## BeLiBO3 (P-1)
r2SCAN results
average QTAIM atomic volume of Li: 3.0 Å³
average QTAIM atomic volume of Be: 1.4 Å³
average QTAIM atomic volume of B: 1.5 Å³
average QTAIM atomic volume of O: 14.9 Å³

## ThLiRbTe3 (Cmcm)
r²SCAN+rVV10 results
average QTAIM atomic volume of Rb: 29.7 Å³
average QTAIM atomic volume of Li: 3.9 Å³
average QTAIM atomic volume of Th: 24.0 Å³
average QTAIM atomic volume of Te: 51.5 Å³